SnGeSe2 (C2); DFT-r2SCAN; crystal density: 5.623 g/cm3; average nearest-neighbor distance ⟨d_NN⟩: 2.678 angstrom; length of lattice vector a: 14.26 angstrom; cell length b: 8.724 angstrom; length of lattice vector c: 7.105 angstrom; conventional unit cell angle β: 111.0 deg
AuIn2 (Fm-3m, No. 225), biaxially strained by +3% in the (110) plane; DFT-r2SCAN; crystal density: 9.691 g/cm3; average nearest-neighbor distance ⟨d_NN⟩: 2.852 angstrom; minimum first-shell distance around In: 2.852 angstrom; largest In–ligand distance in the first coordination shell: 2.901 angstrom; lattice strain perpendicular to the (110) planes: -3.052 %; vs lab value: unstrained AuIn2 (Fm-3m): density = 10.3 g/cm³
As2Ga2S3Te3 (R3m); r2SCAN+rVV10; crystal density: 5.471 g/cm3; average nearest-neighbor distance ⟨d_NN⟩: 2.646 angstrom; length of lattice vector a: 3.780 angstrom; length of lattice vector c: 56.54 angstrom; mean As-site bond distance (CN = 6): 2.750 angstrom
LaSc3O6 (R-3, No. 148); DFT-HSE06; crystal density: 4.390 g/cm3; average nearest-neighbor distance ⟨d_NN⟩: 2.105 angstrom; length of lattice vector a: 5.686 angstrom; length of lattice vector c: 14.99 angstrom; mean La-site bond distance (CN = 6): 2.407 angstrom